Computed values

Zr on Hf's site in monoclinic HfO2 [P21/c] (neutral, averaged over directions) was studied in r2SCAN + T-matrix and Boltzmann transport (remark: this method missed its lab check; the host's anharmonic force constants fit less well than usual), where its threshold defect concentration (10% decrease in lattice thermal conductivity κ_lat, 300 K) equals 3.5e+20 per cm³.

O-site H (H_O) in a low-density amorphous InGaZnO4 model (5.24 g/cm³) was studied in r2SCAN (remark: a learned potential made the glass; not checked against measurements), where its site-to-site standard deviation of the minimum single-hop barrier from metal-bound H to a hydroxyl, q = +1 equals 0.27 eV and its standard deviation among sites of the lowest barrier to a single H jump between cations, q = +1 equals 0.68 eV.